We ran r²SCAN on FeSb2O6 (space group P42/mnm) and found that its ΔE_f is -1.55 eV per atom.

When RbInSn (space group P4/nmm) is calculated with r²SCAN, the ΔE_f is -0.31 eV per atom.